Simulation summary

HSE06 gives rhombohedral BiNaTe₂ (space group R3̄m) a computed smallest direct gap of 1.86 eV and a computed band gap with SOC of 0.76 eV.

an optimally tuned hybrid (PBE-based) gives defect chalcopyrite zinc gallium sulfide a tuned fraction of short-range exact exchange of 29.3 % and a Wannier spread Ω of the orbital used for tuning of 2.06 Å².